Computed values

formula	symmetry	case	measured	theory	theoretical smallest direct gap [eV]
InYF6	P4/mmm	-	-	HSE06@PBE	7.285
Al2In2P3Sb	Cmm2	-	-	PBE+D3(BJ)	0.439
SnSi5C6	P3m1	-	-	PBE	2.485
normal spinel SnMg2O4	-	-	-	r²SCAN	2.728
MoW3Se6Te2	P3m1	-	-	PBE+D3(BJ)	1.148
luzonite AlGa3As4	-	under biaxial strain of +2.4% in the (001) plane, other dimensions fixed	Ga0.75Al0.25As (alloy, F-43m): band gap 1.81 eV (film, 300 K, direct, reflectivity)	WC	0.309
ZrHfO4	P-4m2	-	-	SCAN	4.905
Mo2S3Se	Pmm2	-	-	r²SCAN+rVV10	1.311
otavite (CdCO3)	R-3c	(10-10)-plane biaxial strain: +0.75%	-	MS2	3.979
layered NbLiO2	-	[0001] axis strained by -3.6%, remaining dimensions unchanged	-	PBEsol	1.623
Zn2SSe	P-4m2	-	-	HSE06@PBE	2.679
MoO3	-	sheet	-	PBE0@PBE	4.829